Mg<sub>14</sub>CoMnO<sub>16</sub> (P4/mmm, #123) by r2SCAN+U => VB1–VB2 splitting in the spin channel of the VBM 0.12 eV
ThSbSe (P4/nmm, #129) by r2SCAN+rVV10 => occupied Sb 5p band center relative to the Fermi level -3.74 eV, selenium 4p occupation number per atom 4.4, occupied Se 4p band center relative to the Fermi level -4.60 eV
LaPt<sub>2</sub>Ag<sub>2</sub> (I4/mmm, #139) by r2SCAN => unscreened plasma energy of the conduction electrons 4.37 eV, minimum Drude plasma frequency over polarization directions 4.16 eV, position of the lowest plasmon resonance 8.97 eV, solar absorptance at zero transmittance 47 %, light transmittance τ<sub>v</sub> of a 10 nm layer 28 %, width of the hyperbolic region 0.00 eV
La<sub>2</sub>Ru<sub>2</sub>Al (Immm, #71) by r2SCAN => NN Ru–Al separation 2.53 Å, NN La–Ru separation 3.06 Å